Calculated properties

Formula; Case; Functional; Remark; Result
amorphous HfO2 surface with 6.7 nm⁻² OH, modified by OH→Cl replacement at 1.7 nm⁻²; recoil ejection of Hf from the surface, surface-normal outward recoil, Hf with 6 Hf-O / 1 Hf-Cl bonds to the surface, 3.57 Å below the topmost atom, lateral cell 1.19 nm², 0 K; r2SCAN molecular dynamics; "not checked against measurements; may be off, as the trajectory didn't conserve energy well; may be lower, as a weaker kick's trajectory was cut short; it passes close to another atom; a learned potential made the glass"; threshold energy for recoil ejection of Hf in the form of HfCl(OH)3 12.3 eV
initially bare Mo(100), then modified (added S: 10.1 per nm²); recoil ejection of S from the surface, kick along the outward normal to the S atom, which has 4 S-Mo bonds to the surface and is outermost, 0.79 nm² cell at 0 K; r2SCAN molecular dynamics; this method missed its lab check on differences between elements' cohesive energies; "threshold energy for recoil ejection 5.53 eV; recoil threshold in units of the frozen-atom removal energy 1.02"
H-terminated Si(110) (one H per surface Si) after addition of 4.8 HF per nm²; recoil ejection of H from the surface, 1.25 nm² slab at 0 K, H launched along the outward normal from 0.05 Å below the top atom, 1 bond to substrate Si; r2SCAN molecular dynamics; this method missed its lab check on differences between elements' cohesive energies; "threshold energy for recoil ejection 4.22 eV; recoil threshold in units of the frozen-atom removal energy 1.11"
pristine TiN(100) after an uptake of 5.6 H atoms nm⁻²; recoil ejection of TiH from the surface, outward-normal kick to the whole TiH group, 4 Ti-N and 1 Ti-H bonds to the surface, Ti 2.19 Å below the highest atom, 0.71 nm² cell, 0 K; r2SCAN molecular dynamics; "not checked against measurements; it passes close to another atom"; "threshold energy for recoil ejection 8.41 eV; recoil threshold in units of the frozen-atom removal energy 1.08"
initially bare Al(100), then modified (added F: 9.4 per nm²); recoil ejection of F from the surface, kick along the outward normal to the F atom, which has 1 F-Al bond to the surface and is outermost, 1.27 nm² cell at 0 K; r2SCAN molecular dynamics; this method missed its lab check on differences between elements' cohesive energies; "threshold energy for recoil ejection 8.33 eV; recoil threshold in units of the frozen-atom removal energy 1.16"